Simulation summary

Crystal & Space group & Case & Functional & Remark & Result \\
\hline
Li3BaSr2P3 & R32 & - & GAM & doubtful & one-third of the trace of the high-frequency dielectric tensor 9.656; n_∞ (orientational average) 3.107 \\
Ti3PdAg2 & P4/mmm & - & PBEsol & - & softest optical mode frequency at q = 0 (negative if unstable) 76.64 1/cm \\
RbNaZnO2 & C2/c & - & HSE06 & - & softest optical mode frequency at q = 0 (negative if unstable) 56.04 1/cm \\
V4GaSi & P4/mmm & - & r2SCAN & without LO-TO splitting & highest Γ-point phonon frequency 378 1/cm \\
HfNb2WO10 & P4mm & - & PBEsol & - & conduction-band effective mass 0.86 m_e \\
Ga2PBi & I-42d & - & HSE06 & - & calculated E_gap 0.43 eV \\
NbMn4Cd & F-43m & - & r2SCAN & - & softest optical mode frequency at q = 0 (negative if unstable) -69.26 1/cm \\
monoclinic wolframite-type copper(II) tungstate & - & ε_biax = +2% in the (010) plane & HSE06 & not the ground state & softest optical mode frequency at q = 0 (negative if unstable) 77.25 1/cm \\
SrZn2F6 & C2/m & - & DD-r²SCANH & - & calculated E_gap 10.65 eV \\
PdInSn & P42/mmc & - & PBEsol & - & out-of-plane (c-axis) ρλ product 13.39 10⁻¹⁶ Ω m² \\
Sr3CaRh6Zn2 & R3m & - & PBEsol & - & bulk modulus K 107 GPa \\
Ba2RuRhGe2 & P-4m2 & - & PBEsol & - & ΔH_f -0.59 eV atom⁻¹ \\
Na2HfBr6 & C2/m & - & HSE06 & doubtful & conduction-band effective mass 1.55 m_e \\
Mg3Hg2ZnTe6 & P3m1 & - & PBEsol & - & elastic tensor component C33 65.92 GPa; elastic tensor component C44 11.32 GPa; Hill-averaged Poisson ratio 0.348; longitudinal acoustic velocity (polycrystalline average) 3.237 km s⁻¹; speed of sound (shear waves, polycrystal) 1.563 km s⁻¹; Debye temperature from elastic constants 163.3 K \\
BeGePAs & I212121 & - & PET-MAD-S 1.6 (machine-learned potential) & - & Debye temperature from elastic constants 456.4 K \\
YAl2Ge2 & P-3m1 & - & HSE06 & - & density of states within about 0.2 eV of the Fermi energy 0.268 states/eV per atom \\